FeIrAl2 (Fm-3m, No. 225), Zn_Al center, doped with 25% zinc; DFT-PBEsol; cell parameter a 5.860 Å; average nearest-neighbor distance at the 8-coordinate dopant site 2.542 Å; relative change in volume per atom 0.704 %
AgAuO (Cmme), neutral Au-on-Ag antisite, 24-atom cell; HSE03; calculated largest energy gap near the Fermi level 1.373 eV; calculated HOMO-LUMO gap 1.373 eV
TiPdNi2Si4 (Pm, No. 6), Al_Si center (site 3 of 4), doped with 25% aluminum; LDA (VWN); density of states N(E) averaged over approximately E_F ± 0.4 eV 0.607 states/eV per atom
ordered Ba0.5Sr0.5Hf0.5Zr0.5O3 (P2/m, No. 10); DFT-PBE; m_e* 0.52 m₀
Pb6S3SeTe2 (P2/m); DFT-PBE; enthalpy of formation -0.5 eV atom⁻¹
CoAgAl2 (P4/mmm, No. 123), (110) slab, t_film = 8.1 Å; DFT (LDA) (remark: doubtful); maximum spin magnetic moment on a single atom 0.000 μB
Sr5Si2Se (P4/mmm, No. 123), La_Sr center (4-fold site), doped with 20% lanthanum; DFT-PBEsol; cell parameter a 4.635 Å; unit-cell parameter c 11.54 Å; average nearest-neighbor distance at the 4-coordinate dopant site 3.278 Å; relative change in volume per atom -4.827 %
TiWCo6 (P4/mmm, No. 123), Zr_Ti center, 1 out of 4; DFT-PBE; substitutional energy 0.5 eV
AuIn2, thin (110)-oriented layer, thickness ≈ 9 Å, Cd substituted for the outermost Au; WC; calculated E_gap 0.0 eV
Y2Re4Si2BC (C2/m, No. 12); RPBE; volume per atom 16 Å3/atom
ZrSiS (Cmme, No. 67), at a (110) biaxial strain of +1.6%; DFT-PBEsol; cell parameter a 4.946 Å; lattice parameter b 5.050 Å; unit-cell parameter c 8.170 Å
PtTe2, sheet; DFT-r2SCAN; electron affinity 4.1 eV